First-principles data

HSE06 hybrid DFT gives a (101) slab of Ba1 Co2 N2 (#140) (film thickness 10.0 Å) a work function Φ of 3.35 eV.
GGA-PBEsol predicts that a $\mathrm{P_{S}}$ center (site 3 of 5) in a sheet of Hf2 S5 Te3 Zr2 (1-in-15 replacement) (remark: doubtful) has a work function Φ of 5.31 eV.
HSE06 hybrid DFT gives a (110) slab of Ru4 Ta5 W1 (#123) (film thickness 6.8 Å) a work function Φ of 4.74 eV.
GGA-PBEsol gives a (11$\bar{2}$0) slab of Mg2 Pt1 Sr1 (#160) (film thickness 13.8 Å) a work function Φ of 3.06 eV.
GGA-PBEsol gives a (010) slab of Ag1 Sr4 (#43) (film thickness 11.3 Å) a work function Φ of 2.55 eV.
DFT-LDA predicts that a (110) slab of Au1 Sn1 (#221) (film thickness 7.4 Å) has a work function Φ of 4.68 eV.
GGA-PBEsol predicts that a (10$\bar{1}$0) slab of Cu2 Ni7 (#189) (film thickness 17.6 Å) has a work function Φ of 5.09 eV.
r2SCAN meta-GGA predicts that a (10$\bar{1}$1) slab of Rh3 Sn4 (#166) (film thickness 3.5 Å) has a work function Φ of 4.48 eV.
vdW-DF3-opt2 gives the (100) surface of Ni2AuIn2 (P4/mbm) (10.3 Å film) a work function Φ of 4.51 eV.
GGA-PBEsol predicts that the (10-10) surface of Hf3Ti3Ge2Si (P-62m) (6.0 Å film) has a work function Φ of 3.91 eV.
GGA-PBEsol gives a (100) slab of Al1 Ge2 Pd7 (#139) (film thickness 4.0 Å) a work function Φ of 4.72 eV.
GGA-PBEsol predicts that a (101) slab of Ni3 Ti1 Zn2 (#123) (film thickness 10.5 Å) has a work function Φ of 4.39 eV.